First-principles data

Compound & Case & Functional & Remark & Result \\
\hline
a-InGaZnO (In:Ga:Zn = 2:2:1) & O atom (neighbours Ga at 1.88 Å (which has 5 O), In at 2.09 Å (5 O), In at 2.23 Å (6 O)), defect-free, quenched sample 1, 1 eV broadening, energy scale calibrated to ZnO's measured peak & r2SCAN with half a core hole & such values missed their lab check; a learned potential made the glass & O K-edge absorption onset at a cross section of 0.25 Mb 531.47 eV; centroid energy of the O K-edge absorption spectrum between 528 and 548 eV 538.71 eV; location of the 1st of 2 maxima in the O K-edge absorption cross-section 534.0 eV; hν at the 2nd of 2 O K-edge absorption maxima 536.1 eV \\
amorphous InGaZnO$_{4}$ quenched at 270 K/ps & O atom (neighbours In at 2.05 Å (which has 5 O), In at 2.08 Å (5 O), Zn at 2.14 Å (5 O)), defect-free, quenched sample 4, 1 eV broadening, energy scale calibrated to ZnO's measured peak & r2SCAN with half a core hole & such values missed their lab check; a learned potential made the glass & O K-edge absorption onset at a cross section of 0.25 Mb 530.56 eV; centroid energy of the O K-edge absorption spectrum between 528 and 548 eV 538.07 eV; location of the 1st of 3 maxima in the O K-edge absorption cross-section 532.8 eV; hν at the 2nd of 3 O K-edge absorption maxima 536.0 eV; energy position of peak 3 of 3 in the O K-edge absorption spectrum 539.2 eV \\
a-InGaZnO (In:Ga:Zn = 5:1:6) & O atom (neighbours Ga at 1.91 Å (which has 4 O), Zn at 2.01 Å (4 O), In at 2.26 Å (5 O), In at 2.28 Å (5 O); 2.14 Å from the defect) at an O vacancy (charge +2; the missing O was bonded to 1 In, 1 Ga and 2 Zn; nearest metals Zn at 2.0 Å, Ga at 2.1 Å, In at 2.3 Å, Zn at 2.8 Å and Zn at 3.0 Å), 1 eV broadening, energy scale calibrated to ZnO's measured peak & LAK with a full core hole on r2SCAN geometries & such values missed their lab check; a learned potential made the glass & O K-edge absorption onset at a cross section of 0.25 Mb 531.80 eV; centroid energy of the O K-edge absorption spectrum between 528 and 548 eV 538.36 eV; location of the 1st of 2 maxima in the O K-edge absorption cross-section 534.1 eV; hν at the 2nd of 2 O K-edge absorption maxima 538.8 eV \\
a-InGaZnO (In:Ga:Zn = 3:1:1) & O atom (neighbours In at 2.08 Å (which has 6 O), In at 2.17 Å (5 O), In at 2.18 Å (4 O); 2.82 Å from the defect) at an O vacancy (charge 0; the missing O was bonded to 3 In; nearest metals In at 1.9 Å, In at 1.9 Å, In at 2.0 Å, Ga at 3.5 Å and In at 3.8 Å), 1 eV broadening, energy scale calibrated to ZnO's measured peak & LAK with a full core hole on r2SCAN geometries & such values missed their lab check; a learned potential made the glass & O K-edge absorption onset at a cross section of 0.25 Mb 530.08 eV; centroid energy of the O K-edge absorption spectrum between 528 and 548 eV 538.23 eV; location of the 1st of 4 maxima in the O K-edge absorption cross-section 532.3 eV; hν at the 2nd of 4 O K-edge absorption maxima 538.2 eV; energy position of peak 3 of 4 in the O K-edge absorption spectrum 542.1 eV; energy of the 4th of 4 peaks in the oxygen K-edge X-ray absorption spectrum 545.0 eV \\
amorphous Ga$_{2}$O$_{3}$ & O atom (neighbours Ga at 1.85 Å (which has 4 O), Ga at 1.89 Å (5 O), Ga at 2.04 Å (5 O); 2.37 Å from the defect) at an O vacancy (charge +2; the missing O was bonded to 3 Ga; nearest metals Ga at 2.1 Å, Ga at 2.1 Å, Ga at 2.3 Å, Ga at 2.7 Å and Ga at 3.1 Å), 1 eV broadening, energy scale calibrated to ZnO's measured peak & r2SCAN with a full core hole & such values missed their lab check; a learned potential made the glass & O K-edge absorption onset at a cross section of 0.25 Mb 532.69 eV; centroid energy of the O K-edge absorption spectrum between 528 and 548 eV 538.69 eV; location of the 1st of 2 maxima in the O K-edge absorption cross-section 534.1 eV; hν at the 2nd of 2 O K-edge absorption maxima 540.4 eV \\
a-InGaZnO (In:Ga:Zn = 4:1:1) & O atom (neighbours Zn at 1.97 Å (which has 4 O), In at 2.17 Å (5 O), In at 2.25 Å (6 O), In at 2.33 Å (6 O)), defect-free, quenched sample 1, 1 eV broadening, energy scale calibrated to ZnO's measured peak & LAK with a full core hole on r2SCAN geometries & such values missed their lab check; a learned potential made the glass & O K-edge absorption onset at a cross section of 0.25 Mb 531.36 eV; centroid energy of the O K-edge absorption spectrum between 528 and 548 eV 538.01 eV; location of the 1st of 4 maxima in the O K-edge absorption cross-section 533.3 eV; hν at the 2nd of 4 O K-edge absorption maxima 536.1 eV; energy position of peak 3 of 4 in the O K-edge absorption spectrum 539.7 eV; energy of the 4th of 4 peaks in the oxygen K-edge X-ray absorption spectrum 543.2 eV \\
a-InGaZnO (In:Ga:Zn = 2:1:1) & O atom (neighbours Zn at 1.88 Å (which has 4 O), Zn at 1.89 Å (4 O), In at 2.09 Å (6 O)), defect-free, quenched sample 3, 1 eV broadening, energy scale calibrated to ZnO's measured peak & r2SCAN with half a core hole & such values missed their lab check; a learned potential made the glass & O K-edge absorption onset at a cross section of 0.25 Mb 531.72 eV; centroid energy of the O K-edge absorption spectrum between 528 and 548 eV 538.62 eV; location of the 1st of 3 maxima in the O K-edge absorption cross-section 534.5 eV; hν at the 2nd of 3 O K-edge absorption maxima 537.5 eV; energy position of peak 3 of 3 in the O K-edge absorption spectrum 539.0 eV \\
amorphous In-Ga mixed oxide with a molar In-to-Ga ratio of 1:1 & O atom (neighbours Ga at 1.88 Å (which has 5 O), In at 2.05 Å (6 O), In at 2.32 Å (7 O)), defect-free, quenched sample 1, 1 eV broadening, energy scale calibrated to ZnO's measured peak & r2SCAN with half a core hole & such values missed their lab check; a learned potential made the glass & O K-edge absorption onset at a cross section of 0.25 Mb 531.29 eV; centroid energy of the O K-edge absorption spectrum between 528 and 548 eV 538.44 eV; location of the 1st of 4 maxima in the O K-edge absorption cross-section 533.4 eV; hν at the 2nd of 4 O K-edge absorption maxima 535.3 eV; energy position of peak 3 of 4 in the O K-edge absorption spectrum 538.2 eV; energy of the 4th of 4 peaks in the oxygen K-edge X-ray absorption spectrum 541.5 eV \\
amorphous In-Ga-Zn oxide (In:Ga:Zn = 1:3:2) & O atom (neighbours Ga at 1.81 Å (which has 4 O), Zn at 1.99 Å (5 O), Zn at 2.03 Å (4 O)), defect-free, quenched sample 1, rearranged to a lower form, 1 eV broadening, energy scale calibrated to ZnO's measured peak & r2SCAN with a full core hole & such values missed their lab check; a learned potential made the glass & O K-edge absorption onset at a cross section of 0.25 Mb 531.51 eV; centroid energy of the O K-edge absorption spectrum between 528 and 548 eV 538.63 eV; location of the 1st of 3 maxima in the O K-edge absorption cross-section 533.7 eV; hν at the 2nd of 3 O K-edge absorption maxima 540.8 eV; energy position of peak 3 of 3 in the O K-edge absorption spectrum 543.1 eV \\
a-InGaZnO (In:Ga:Zn = 1:1:4) & O atom (of a hydroxyl; neighbours Ga at 1.99 Å (which has 5 O), Zn at 2.01 Å (4 O), Zn at 2.18 Å (5 O); H at 0.979 Å; 0.98 Å from the defect) at interstitial H (charge +1; as a hydroxyl; nearest metals Zn at 2.4 Å, Ga at 2.5 Å, Zn at 2.7 Å, Zn at 2.7 Å and Zn at 2.7 Å), 1 eV broadening, energy scale calibrated to ZnO's measured peak & LAK with a full core hole on r2SCAN geometries & such values missed their lab check; a learned potential made the glass; includes a lasting rearrangement of the glass & O K-edge absorption onset at a cross section of 0.25 Mb 533.76 eV; centroid energy of the O K-edge absorption spectrum between 528 and 548 eV 539.86 eV; location of the 1st of 2 maxima in the O K-edge absorption cross-section 536.1 eV; hν at the 2nd of 2 O K-edge absorption maxima 539.4 eV \\
a-InGaZnO (In:Ga:Zn = 1:3:6) & O atom (neighbours Zn at 1.93 Å (which has 4 O), Zn at 1.99 Å (4 O), Ga at 2.06 Å (5 O), In at 2.12 Å (6 O)), defect-free, quenched sample 4, 1 eV broadening, energy scale calibrated to ZnO's measured peak & r2SCAN with a full core hole & such values missed their lab check; a learned potential made the glass & O K-edge absorption onset at a cross section of 0.25 Mb 532.35 eV; centroid energy of the O K-edge absorption spectrum between 528 and 548 eV 538.81 eV; location of the 1st of 2 maxima in the O K-edge absorption cross-section 534.9 eV; hν at the 2nd of 2 O K-edge absorption maxima 538.2 eV \\
amorphous In-Ga-Zn oxide (In:Ga:Zn = 1:2:1) & O atom (neighbours Ga at 1.91 Å (which has 4 O), Zn at 1.97 Å (5 O), Zn at 2.05 Å (4 O), Zn at 2.10 Å (4 O)), defect-free, quenched sample 2, 1 eV broadening, energy scale calibrated to ZnO's measured peak & r2SCAN with a full core hole & such values missed their lab check; a learned potential made the glass & O K-edge absorption onset at a cross section of 0.25 Mb 532.57 eV; centroid energy of the O K-edge absorption spectrum between 528 and 548 eV 538.58 eV; location of the 1st of 3 maxima in the O K-edge absorption cross-section 534.8 eV; hν at the 2nd of 3 O K-edge absorption maxima 537.8 eV; energy position of peak 3 of 3 in the O K-edge absorption spectrum 545.0 eV \\
amorphous In$_{2}$O$_{3}$ & O atom (neighbours In at 2.18 Å (which has 7 O), In at 2.18 Å (6 O), In at 2.26 Å (5 O), In at 2.28 Å (6 O)), defect-free, quenched sample 2, 1 eV broadening, energy scale calibrated to ZnO's measured peak & r2SCAN with a full core hole & such values missed their lab check; a learned potential made the glass & O K-edge absorption onset at a cross section of 0.25 Mb 531.49 eV; centroid energy of the O K-edge absorption spectrum between 528 and 548 eV 538.15 eV; location of the 1st of 2 maxima in the O K-edge absorption cross-section 533.1 eV; hν at the 2nd of 2 O K-edge absorption maxima 536.9 eV \\
amorphous In-Zn oxide (In:Zn = 1:3) & O atom (neighbours Zn at 1.97 Å (which has 4 O), Zn at 1.99 Å (4 O), Zn at 1.99 Å (4 O), In at 2.16 Å (5 O)), defect-free, quenched sample 1, 1 eV broadening, energy scale calibrated to ZnO's measured peak & LAK with a full core hole on r2SCAN geometries & such values missed their lab check; a learned potential made the glass & O K-edge absorption onset at a cross section of 0.25 Mb 532.03 eV; centroid energy of the O K-edge absorption spectrum between 528 and 548 eV 538.52 eV; location of the 1st of 5 maxima in the O K-edge absorption cross-section 533.5 eV; hν at the 2nd of 5 O K-edge absorption maxima 535.4 eV; energy position of peak 3 of 5 in the O K-edge absorption spectrum 538.0 eV; energy of the 4th of 5 peaks in the oxygen K-edge X-ray absorption spectrum 542.8 eV \\
a-InGaZnO (In:Ga:Zn = 3:1:2) & O atom (neighbours Ga at 1.93 Å (which has 5 O), In at 2.13 Å (6 O), In at 2.16 Å (6 O), Zn at 2.31 Å (5 O)), defect-free, quenched sample 1, 1 eV broadening, energy scale calibrated to ZnO's measured peak & LAK with a full core hole on r2SCAN geometries & such values missed their lab check; a learned potential made the glass & O K-edge absorption onset at a cross section of 0.25 Mb 531.95 eV; centroid energy of the O K-edge absorption spectrum between 528 and 548 eV 538.06 eV; location of the 1st of 2 maxima in the O K-edge absorption cross-section 534.0 eV; hν at the 2nd of 2 O K-edge absorption maxima 538.7 eV \\
amorphous In-Ga mixed oxide with a molar In-to-Ga ratio of 3:1 & O atom (neighbours Ga at 1.82 Å (which has 4 O), Ga at 1.91 Å (5 O), In at 2.15 Å (6 O)), defect-free, quenched sample 4, 1 eV broadening, energy scale calibrated to ZnO's measured peak & LAK with a full core hole on r2SCAN geometries & such values missed their lab check; a learned potential made the glass & O K-edge absorption onset at a cross section of 0.25 Mb 532.44 eV; centroid energy of the O K-edge absorption spectrum between 528 and 548 eV 538.70 eV; location of the 1st of 2 maxima in the O K-edge absorption cross-section 534.4 eV; hν at the 2nd of 2 O K-edge absorption maxima 537.8 eV \\